r2SCAN meta-GGA gives rhombohedral K₃Mn₂O₈ [R3̄m] (remark: the magnetic order is undecided) a net moment of 0.08 μB per atom.
r²SCAN+rVV10 gives trigonal CaCu₂S₂ [P3̄m1] a net moment of 0.00 μB per atom.
r2SCAN meta-GGA gives hexagonal Ca₂Co₁₂Si₇ [P6̄] a net moment of 0.00 μB per atom.
r2SCAN meta-GGA gives orthorhombic BaPbTi₂O₆ [Amm2] a net moment of 0.00 μB per atom.
r²SCAN+rVV10 gives trigonal HgIn₄Te₃ [P3̄m1] a net moment of 0.00 μB per atom.
r2SCAN meta-GGA gives Y4ZrN5 [I4/mmm] a net moment of 0.00 μB per atom.
r²SCAN+U predicts that orthorhombic Mn₁₆O₃₁S [Fmm2] (remark: the magnetic order is undecided) has a net moment of 0.12 μB per atom.
r2SCAN meta-GGA gives Ir4BeGa3 [P4/mmm] a net moment of 0.00 μB per atom.
r²SCAN+rVV10 gives monoclinic RbKZnI₄ [P2₁/m] a net moment of 0.00 μB per atom.
r2SCAN meta-GGA gives orthorhombic DyNiSn [Pnma] (remark: 4f moments left out) a net moment of 0.00 μB per atom.
r2SCAN meta-GGA gives orthorhombic AgMgVO₄ [Pnma] a net moment of 0.00 μB per atom.
DFT-LDA predicts that tetragonal Nb₄N₃ has a net moment of 0.00 μB per atom.
r²SCAN0 predicts that monoclinic Y₈Si₇O₂₅(NO₃) [Cm] (remark: the magnetic order is undecided) has a net moment of 0.02 μB per atom.
r2SCAN meta-GGA gives YMgCu10 [R3m] a net moment of 0.00 μB per atom.
rev-vdW-DF2 predicts that rhombohedral Ba₂PtCu [R3m] has a net moment of 0.00 μB per atom.
r²SCAN0 gives PdSi7O16 [C2] (remark: the magnetic order is undecided) a net moment of 0.08 μB per atom.
r2SCAN meta-GGA predicts that orthorhombic CaLaCu₄ [Imm2] has a net moment of 0.00 μB per atom.
r2SCAN meta-GGA gives Mg3Ag6In [P21/m] a net moment of 0.00 μB per atom.
r2SCAN meta-GGA gives NaCl-type barium oxide a net moment of 0.00 μB per atom.
HSE06 hybrid DFT gives cubic CaCeReH₆ [F4̄3m] a net moment of 0.00 μB per atom.
r2SCAN meta-GGA predicts that YMgNi [Cmcm] has a net moment of 0.00 μB per atom.
r²SCANh predicts that rhombohedral Zn₈Al₁₅BO₃₂ [R3̄m] has a net moment of 0.00 μB per atom.
r²SCAN+rVV10 predicts that rhombohedral CdSbO₃ [R3] has a net moment of 0.00 μB per atom.
r2SCAN meta-GGA gives Hf7Zr8WO32 [I-42m] (remark: the magnetic order is undecided) a net moment of 0.04 μB per atom.